{"compound": "the gas-phase silylation Rh(acac)(cod) + SiH4 → Rh(SiH3)(cod) + Hacac", "system": "Hacac: acetylacetone (enol), acac: acetylacetonate, cod: 1,5-cyclooctadiene", "method": "PBE0-D3(BJ)//ωB97X-D3(BJ)", "remark": "not checked against measurements", "molar reaction enthalpy ΔrH at T = 298 K [kJ/mol]": 128.6}
{"compound": "the gas-phase reaction BH2Br → BBr + H2", "method": "rev-vdW-DF2//PBE0-D3(BJ)", "remark": "not checked against measurements", "enthalpy change for the reaction at 298 K [kJ/mol]": 268.2}
{"compound": "the gas-phase protolysis Pt(CH3)2(cod) + N2H4 → Pt(NH2NH)(CH3)(cod) + CH4", "system": "cod: 1,5-cyclooctadiene", "method": "PW6B95-D3(BJ)//ωB97X-D3(BJ)", "remark": "the same calculation in ωB97M-V missed its lab check on transition metals' reaction enthalpies", "molar reaction enthalpy ΔrH at T = 298 K [kJ/mol]": -36.3}
{"compound": "the gas-phase abstraction Ru(dmpd)2 + H → Ru(CH3C(CH2)CHC(CH2)CH2)(dmpd) + H2", "system": "dmpd: 2,4-dimethylpentadienyl", "method": "r2SCAN-D4//ωB97X-D3(BJ)", "remark": "the same calculation in ωB97M-V missed its lab check on transition metals' reaction enthalpies", "molar reaction enthalpy ΔrH at T = 298 K [kJ/mol]": -44.7}
{"compound": "homogeneous gas reaction in which Zn(C2H5)2 and BH3 swap ligands to yield ZnH(C2H5) and BH2CH2CH3", "method": "PW6B95-D3(BJ)//ωB97X-D3(BJ)", "remark": "not checked against measurements", "molar reaction enthalpy ΔrH at T = 298 K [kJ/mol]": -41.0}
{"compound": "homogeneous gas reaction in which TaCl5 and Zn(C2H5)2 swap ligands to yield Ta(C2H5)Cl4 and Zn(C2H5)Cl", "method": "PW6B95-D3(BJ)//ωB97X-D3(BJ)", "remark": "not checked against measurements", "molar reaction enthalpy ΔrH at T = 298 K [kJ/mol]": -43.0}
{"compound": "gas-phase reaction BH2OC(CH3)(CHC(CH3)(O)) → CH3C(O)CHCCH2 + BH2OH", "method": "RPBE//PBE0-D3(BJ)", "remark": "not checked against measurements", "enthalpy change for the reaction at 298 K [kJ/mol]": 159.0}
{"compound": "gas-phase reaction WCl5 + Si(OH)2(OSiH3)2 → W(OSi(OH)(OSiH3)2)Cl4 + HCl", "system": "second reactant: a molecular model of a geminal silanol; surface modeled: silica", "method": "PBE0-D3(BJ)//ωB97X-D3(BJ)", "remark": "not checked against measurements; strong spin-orbit coupling is left out", "molar reaction enthalpy ΔrH at T = 298 K [kJ/mol]": -47.8}
{"compound": "gas-phase ligand exchange NiCp2 + AlCl3 → NiCpCl + AlCpCl2", "method": "ωB97M-V//ωB97X-D3(BJ)", "remark": "not checked against measurements", "molar reaction enthalpy ΔrH at T = 298 K [kJ/mol]": 59.1, "Gibbs free energy of reaction at 100 °C and 1 bar [kJ/mol]": 48.3, "Gibbs free energy of reaction at 200 °C and 1 bar [kJ/mol]": 45.9, "Gibbs free energy of reaction at 300 °C and 1 bar [kJ/mol]": 43.6, "Gibbs free energy of reaction at 400 °C and 1 bar [kJ/mol]": 41.4}
{"compound": "protolytic elimination of HCl from RhCl(PF3)2 + N2H4 to form Rh(NH2NH)(PF3)2 in the gas phase", "method": "CCSD(T)//ωB97X-D3(BJ)", "remark": "the same calculation in ωB97M-V missed its lab check on transition metals' reaction enthalpies", "molar reaction enthalpy ΔrH at T = 298 K [kJ/mol]": -15.5}
{"compound": "gas-phase reaction EtCpH → cyclo[C(CH2)CH2CHCHCH] + CH3", "system": "EtCpH: 1-ethylcyclopentadiene", "method": "rev-vdW-DF2//PBE0-D3(BJ)", "enthalpy change for the reaction at 298 K [kJ/mol]": 275.8}
{"compound": "gas-phase reaction CH2CHCHCCCH2 → CH2CHCCCCH2 + H", "method": "ωB97M-V//PBE0-D3(BJ)", "enthalpy change for the reaction at 298 K [kJ/mol]": 369.2}
{"compound": "gas-phase reaction BCl2(NEtMe) → BHCl2 + MeN=CHMe", "method": "PBE0-D3(BJ)", "remark": "not checked against measurements", "ΔH(298 K) of reaction [kJ/mol]": 219.2, "reaction entropy change at 298 K, 1 bar [J/(mol K)]": 171}
{"compound": "the gas-phase reaction Sc(Me-amd)Cp2 → Sc(Me-amd)Cp + Cp", "system": "Me-amd: N,N'-dimethylacetamidinate", "method": "rev-vdW-DF2//PBE0-D3(BJ)", "remark": "not checked against measurements", "enthalpy change for the reaction at 298 K [kJ/mol]": 390.5}
{"compound": "gas-phase reaction Ge(nBu)Cl3 → GeHCl3 + C4H8", "system": "C4H8: 1-butene", "method": "ωB97M-V//PBE0-D3(BJ)", "remark": "not checked against measurements", "ΔH(298 K) of reaction [kJ/mol]": 134.3, "ΔG (298 K, 1 bar) [kJ/mol]": 85, "ΔG (500 K, 1 bar) [kJ/mol]": 49, "ΔG (700 K, 1 bar) [kJ/mol]": 12}
{"compound": "gas-phase ligand exchange Rh(cod)Cp + Al(CH3)3 → Rh(CH3)(cod) + Al(CH3)2Cp", "system": "cod: 1,5-cyclooctadiene", "method": "PBE0-D3(BJ)//ωB97X-D3(BJ)", "remark": "not checked against measurements", "molar reaction enthalpy ΔrH at T = 298 K [kJ/mol]": 147.0}
{"compound": "gas-phase reaction Ta(NtBu)(NMe2)3 + NH3 → Ta(NtBu)(NH2)(NMe2)2 + HNMe2", "method": "r2SCAN-D4//PBE0-D3(BJ)", "remark": "not checked against measurements", "ΔH(298 K) of reaction [kJ/mol]": 12.6}
{"compound": "the gas-phase reaction AsBr3 + NH3 → AsBr2(NH2) + HBr", "method": "ωB97M(2)//PBE0-D3(BJ)", "remark": "not checked against measurements", "ΔH(298 K) of reaction [kJ/mol]": 44.1}
{"compound": "the gas-phase reaction RuCl2(CO)3 → RuCl(CO)3 + Cl", "method": "ωB97M-V//PBE0-D3(BJ)", "remark": "not checked against measurements", "enthalpy change for the reaction at 298 K [kJ/mol]": 281.4}
{"compound": "homogeneous gas reaction in which Ga(CH3)3 and Si2H6 swap ligands to yield GaH(CH3)2 and CH3SiH2SiH3", "method": "ωB97M-V//ωB97X-D3(BJ)", "remark": "not checked against measurements", "molar reaction enthalpy ΔrH at T = 298 K [kJ/mol]": -7.6, "Gibbs free energy of reaction at 100 °C and 1 bar [kJ/mol]": -12.8, "Gibbs free energy of reaction at 200 °C and 1 bar [kJ/mol]": -14.4, "Gibbs free energy of reaction at 300 °C and 1 bar [kJ/mol]": -16.1, "Gibbs free energy of reaction at 400 °C and 1 bar [kJ/mol]": -17.8}
{"compound": "homogeneous gas reaction in which RhF6 and Al(CH3)3 swap ligands to yield Rh(CH3)F5 and Al(CH3)2F", "method": "r2SCAN-D4//ωB97X-D3(BJ)", "remark": "not checked against measurements; a species has a lower, rearranged form; a species is a high-lying quartet, not what would really form", "molar reaction enthalpy ΔrH at T = 298 K [kJ/mol]": -228.8}
{"compound": "gas-phase reaction CH3CH(CH3)NCCH2 → CH3CHCH3 + CH2CN", "method": "PBE0-D3(BJ)", "remark": "not checked against measurements", "enthalpy change for the reaction at 298 K [kJ/mol]": 223.2, "ΔS at 298 K and 1 bar [J/(mol K)]": 191}
{"compound": "gas-phase reaction Pb(OEt)2 → PbH(OEt) + MeCHO", "method": "ωB97M-V//PBE0-D3(BJ)", "remark": "not checked against measurements", "ΔH(298 K) of reaction [kJ/mol]": 120.8, "ΔG (298 K, 1 bar) [kJ/mol]": 69, "ΔG (500 K, 1 bar) [kJ/mol]": 31, "ΔG (700 K, 1 bar) [kJ/mol]": -7}
{"compound": "gas-phase silylation TiCpCl3 + Si2H6 → Ti(SiH3)CpCl2 + SiH3Cl", "method": "PW6B95-D3(BJ)//ωB97X-D3(BJ)", "remark": "not checked against measurements", "molar reaction enthalpy ΔrH at T = 298 K [kJ/mol]": 46.7}